Q: What does RPA+ on HSE06's orbitals give for Ag diffusing interstitially in tetragonal SrTiO3 (q = +1) (remark: this method missed its lab check)?
A: The barrier to long-range migration in 3D is 1.38 eV.

Task: estimate the DFT (r2SCAN) result for Hf diffusing interstitially in β-Si3N4 (q = +2, unpaired electrons: 2).
Answer: Em along [0 0 1] 0.63 eV

Q: What does RPA+ on r2SCAN's orbitals give for Au migration by the interstitial mechanism in HfO2 (polar orthorhombic, charge +3) (remark: this method missed its lab check)?
A: The Em along [0 0 1] is 1.92 eV.

Task: estimate the DFT (r2SCAN) result for Si migration by the interstitial mechanism in GaP (space group F-43m) (zinc-blende, charge 0).
Answer: E_mig for 3D diffusion 0.90 eV